Simulation summary

amorphous HfO2 surface bearing 6.7 OH groups per nm², reaction O-[C4H12NSi]* + Hf(NEtMe)4 → O-Hf(NEtMe)3* + [C4H12NSi]NEtMe (Hf(NEtMe)4 = tetrakis(ethylmethylamido)hafnium) at a full inhibitor layer of bis(dimethylamino)dimethylsilane (bound by SiMe2(NMe2)2 + H* → SiC4H12N* + C2H7N; 1.7 per nm²), less one molecule per cell,, surface cell area 1.19 nm² by ωB97M-V//r2SCAN+rVV10 (remark: not checked against measurements; one patch of a glass that a learned potential made) → reaction energy (from the separated reactants to the adsorbed products) -0.72 eV, reaction energy (from the separated reactants to the separated products) -0.28 eV
surface reaction cyclo[CH2CH2CH2CH2CH2CH2CH2CH2](ads) → cyclo[CH2CH2CH2CH2CH2CH2CH2CH](ads) + H(ads) on Ir(111) by RPBE//rev-vdW-DF2 (remark: not checked against measurements) → reaction energy (each species adsorbed separately) 0.13 eV
amorphous Al2O3 surface bearing 7.2 OH groups per nm², reaction O-[C4H12NSi]* + MoF6 → O-MoF5* + [C4H12NSi]F at a full inhibitor layer of bis(dimethylamino)dimethylsilane (bound by SiMe2(NMe2)2 + H* → SiC4H12N* + C2H7N; 1.8 per nm²), surface cell area 1.11 nm² by HSE06-D3(BJ)//r2SCAN+rVV10 (remark: not checked against measurements; one patch of a glass that a learned potential made; the slab has a lower form) → reaction energy (from the separated reactants to the separated products) -0.71 eV
CHCHCHCCCHO(ads) → CCHCHCCCHO(ads) + H(ads) on the Rh(211) surface by r2SCAN+rVV10//rev-vdW-DF2 (remark: not checked against measurements; the slab's lower magnetic state isn't used) → reaction energy (each species adsorbed separately) -0.49 eV
CH2NC + O → CHNC + OH reaction with all species adsorbed on Co(0001) by r2SCAN+rVV10//rev-vdW-DF2 (remark: not checked against measurements) → reaction energy (each species adsorbed separately) 0.11 eV
organosilicate glass (SiCOH) with 25% of the bridging O atoms replaced by CH2 (Si32C16O48H32 supercell), reaction Si-O + HF → Si-F + H-O of one molecule with one Si-O bond, for one representative 1.63 Å Si–O bond, attacked Si coordinated by 4 O, leaving O by 2 Si, Si–O–Si angle 128° by r2SCAN on r2SCAN+rVV10 geometries (remark: the same calculation in r2SCAN+rVV10 missed its lab check on reaction energies; the glass is a bond-switching model) → reaction energy (from the free gas and the empty glass, negative if favourable) 0.45 eV
reaction TiH(N(CH3)2)2Cl* → Ti(N(CH3)2)2Cl* + H* on Al-terminated γ-TiAl(110) by RPBE//rev-vdW-DF2 (remark: this method puts whole depositions too far uphill) → reaction energy (each species adsorbed separately) -0.14 eV
the reaction BI2* → BI* + I* on Cu(111) by rev-vdW-DF2 (remark: not checked against measurements) → reaction energy (each species adsorbed separately) -0.61 eV
Si(001)-(2×1), bare except at the reaction site, reaction SiH2Cl* → SiH2* + Cl* (decomposition of an adsorbed fragment; the group's Cl moves to a surface Si atom that is three or more bonds from its site, and its Si atom bonds to a surface Si atom that is two bonds from its site) at the two atoms of one dimer (Si-SiH2Cl and Si-Cl), 2.36 nm² supercell by r2SCAN+rVV10 (remark: not checked against measurements) → reaction energy (to the product, at the best site found) -0.86 eV
bare Ru(0001), reaction Si(OH)(OtBu)3 → Si(OH)(OtBu)2* + OtBu* (Si(OH)(OtBu)3 = tris(tert-butoxy)(hydroxy)silane), 1.01 nm² cell by optB88-vdW//r2SCAN+rVV10 (remark: not checked against measurements) → reaction energy (from the separated reactants to the adsorbed products, with the surface annealed) -2.22 eV
CH3CCHC* dissociation to CH2CCHC* + H* on the CoSi2(110) surface exposing both Co and Si by r2SCAN+rVV10//rev-vdW-DF2 (remark: not checked against measurements) → reaction energy (each species adsorbed separately) 0.08 eV
H loss from adsorbed CH3NCH2 to give CH3NCH* and H* on β-Mo2N(001) with Mo/N termination by r2SCAN+rVV10//rev-vdW-DF2 (remark: not checked against measurements) → reaction energy (each species adsorbed separately) -0.01 eV